| Crystal | Space group | Case | Method | Remark | log10 of the O tracer diffusion coefficient (or its upper bound) at 1200 K with 2% O vacancies, from MD with a universal interatomic potential [cm²/s] |
|---|---|---|---|---|---|
| La2Pd11Ga3Th4O10 | Cmcm | element: O, temperature: 1200, vacancies: 2 | PET-MAD, by classical dynamics | perhaps an upper limit | -6.74 |